Computed values

titanium indium carbide (Ti5In2C3) (#166) was studied in r²SCAN, where its absorptive part ε2 of the interband dielectric function averaged from 800 to 2500 nm equals 24.
RhIrPt6 intermetallic (#123) was studied in r²SCAN, where its absorptive part ε2 of the interband dielectric function averaged from 800 to 2500 nm equals 55.
CaCoP (C2/m) was studied in r²SCAN, where its absorptive part ε2 of the interband dielectric function averaged from 800 to 2500 nm equals 24.
Within r²SCAN, V6Mo intermetallic (#148) is found to have an absorptive part ε2 of the interband dielectric function averaged from 800 to 2500 nm of 27.
Within r²SCAN, Ta4Ru5Sn (P4/mmm) is found to have an absorptive part ε2 of the interband dielectric function averaged from 800 to 2500 nm of 31.
Pr3Cu4Sn4 intermetallic (#71) was studied in r²SCAN, where its absorptive part ε2 of the interband dielectric function averaged from 800 to 2500 nm equals 22.
Within r²SCAN, Zr2FeZn (P4/mmm) is found to have an absorptive part ε2 of the interband dielectric function averaged from 800 to 2500 nm of 33.
Zr3Pd7 (C2/m) was studied in r²SCAN, where its absorptive part ε2 of the interband dielectric function averaged from 800 to 2500 nm equals 28.
Ti4Mn3Rh intermetallic (#47) was studied in r²SCAN, where its absorptive part ε2 of the interband dielectric function averaged from 800 to 2500 nm equals 39.
ThAsTe (#129) was studied in r2SCAN+rVV10, where its absorptive part ε2 of the interband dielectric function averaged from 800 to 2500 nm equals 3.3.
ordered LaSe0.5S0.5 (#123) was studied in r2SCAN+rVV10, where its absorptive part ε2 of the interband dielectric function averaged from 800 to 2500 nm equals 3.5.
Within r²SCAN, Sc4GeSeS2 (P2/m) is found to have an absorptive part ε2 of the interband dielectric function averaged from 800 to 2500 nm of 9.4.
Within r²SCAN, platinum rhodium antimonide (Pt2RhSb) (#65) is found to have an absorptive part ε2 of the interband dielectric function averaged from 800 to 2500 nm of 29.
Within r²SCAN, Pt5Cu7 intermetallic (#21) is found to have an absorptive part ε2 of the interband dielectric function averaged from 800 to 2500 nm of 56.
Within r2SCAN+rVV10, Y8Si3AsTe3 (R-3m) is found to have an absorptive part ε2 of the interband dielectric function averaged from 800 to 2500 nm of 11.
Within r²SCAN, HfCuIn2 intermetallic (#123) is found to have an absorptive part ε2 of the interband dielectric function averaged from 800 to 2500 nm of 18.